DFT-HSE06 run on wurtzite CdSe (P63mc), +1.6% biaxial strain in the (11-20) plane finished: calculated energy gap = 1.42 eV [measured: unstrained CdSe (α, P63mc): band gap 1.74 eV (298 K)]
DFT-HSE06 run on Li2MgGeS4 (I-4) finished: calculated energy gap = 4.15 eV
PBEsol+DMFT run on HfMoSi (Fmmm) finished: calculated energy gap = 0.00 eV
r²SCAN0 run on Mg₂CdZn₃S₆ (P3m1) finished: calculated energy gap = 4.12 eV